{"compound": "Sn3Ge11", "space_group": "R3m, no. 160", "system": "V_Ge⁰ (site 7 of 11), Ge-rich limit, 42-atom supercell", "method": "r2SCAN+rVV10", "remark": "doubtful: it includes the strain energy of another functional's geometry", "defect formation energy [eV]": 1.44}